the second intermediate in the aqueous cleavage of the B-O bond of B(OH)F-OSi(OH)3 (a cluster model of borosilicate glass) by HF2⁻ with NH4⁺, 3 further explicit waters, etchant at 1 mol/L, its parts already together, associative path; at this point: adduct by ωB97M-V/SMD//B3LYP-D4 → Wiberg index of the scissile B–O bond to the leaving group 0.58, IAO atomic charge at the B centre 1.02 e, intrinsic atomic orbital (IAO) charge of the departing oxygen -0.79 e